Computed values

## monoclinic RaLu$_{2}$Se$_{2}$Br$_{4}$ (P2$_{1}$/m)
HSE06 results
calculated E$_{g}$^dir: 2.78 eV

## monoclinic GeSbSe$_{2}$I (C2/m)
HSE06 results
calculated E$_{g}$^dir: 1.17 eV

## NaMg4Sb3 (R-3m), no spin
r2SCAN+rVV10 results
calculated E$_{g}$^dir: 1.33 eV

## LuSbO4 (P2/c)
r2SCANh results
calculated E$_{g}$^dir: 4.33 eV
calculated band gap including spin-orbit coupling: 4.24 eV
D$_{calc}$: 8.09 g/cc
ΔE vs. competing phases: 20 meV per atom

## monoclinic Cs$_{3}$Rb$_{3}$Au$_{2}$(N$_{3}$)$_{4}$ (C2/m)
HSE06 results
calculated E$_{g}$^dir: 2.28 eV

## cubic ReTeS (F-43m)
HSE06 results
calculated E$_{g}$^dir: 1.15 eV

## (C2H8N)2(Br2)Br2 (C2/m)
r2SCAN+D4 results
calculated E$_{g}$^dir: 2.57 eV

## trigonal LiCrTe$_{2}$ (P-3m1)
r2SCAN+rVV10 results
calculated E$_{g}$^dir: 0.89 eV

## tetragonal Na$_{2}$SrP$_{4}$O$_{12}$ (I-4)
HSE06 results
calculated E$_{g}$^dir: 7.36 eV

## orthorhombic bismuth tellurium iodide (Pnma)
HSE06 results
calculated E$_{g}$^dir: 1.77 eV
measured: BiTeI (P-3m1): band gap 0.38 eV

## hexagonal LiSnN (P6$_{3}$mc)
HSE06 results
calculated E$_{g}$^dir: 2.34 eV

## NaSbSe2 (P4122)
r2SCAN+rVV10 results
calculated E$_{g}$^dir: 0.72 eV
measured: NaSbSe2 (Fm-3m): band gap 1.3 eV (298 K, approximate)

## orthorhombic K$_{2}$VO$_{3}$ (Cmcm)
r2SCAN+U results
calculated E$_{g}$^dir: 1.98 eV

## monoclinic Ba$_{2}$GeSe$_{4}$ (P2$_{1}$/m)
HSE06 results
calculated E$_{g}$^dir: 2.41 eV

## CaP (P-62m)
HSE06 results
calculated E$_{g}$^dir: 1.74 eV

## monoclinic RbSbSe$_{2}$ (P2$_{1}$/c)
HSE06 results
calculated E$_{g}$^dir: 2.15 eV